DFT results

MgSn5O6 in Cm by r2SCAN+D3(BJ) → orientationally averaged effective hole mass (harmonic average) 0.783 mₑ